| Formula | Symmetry | System | Functional | Remark | Result |
|---|---|---|---|---|---|
| the gas-phase dissociative ionization e⁻ + PCl2(NEtMe) → PCl2⁺ + NEtMe + 2 e⁻ | - | - | ωB97M-V//ωB97X-D3(BJ) | not checked against measurements | thermodynamic threshold energy at 0 K 11.61 eV |
| gas-phase oxidative addition Pt(CH3)2(cod) + CH3OH → PtH(CH3O)(CH3)2(cod) | - | cod: 1,5-cyclooctadiene | r²SCAN-D4//ωB97X-D3(BJ) | the same calculation in ωB97M-V missed its lab check on activation energies; part of the path wasn't followed, so the barrier may be higher | 298 K activation enthalpy for the singlet channel measured from the separated-reactant asymptote 166.1 kJ/mol |
| InSb | F-43m, no. 216 | inclusion of four hexagonally stacked layers on (111), both boundaries taken together, periodic images 61 Å apart | TASK on r²SCAN geometries | not checked against measurements; a shift away from the gap comes only from the repetition | calculated band gap reduction 0.005 eV; valence-band offset relative to the perfect crystal (positive when the edge is higher) 0.020 eV; conduction band offset relative to the perfect crystal (positive upward) 0.015 eV |
| monolayer of MoSe2 | - | recoil ejection of Se from the surface, kick along the outward normal to the Se atom, which has 3 Se-Mo bonds to the surface and is outermost, 1.51 nm² cell at 0 K | r²SCAN+rVV10 on r²SCAN geometries | not checked against measurements | unrelaxed binding energy of Se (cost of removal as a neutral atom, all atoms fixed) 5.90 eV |